Calculated properties

3C-SiC [F-43m], Na replacing Si (Na_Si) by HSE06 => nearest-neighbor Na-C distance (charge state +1) 2.23 angstrom, off-center displacement of Na (charge state +1) 0.00 angstrom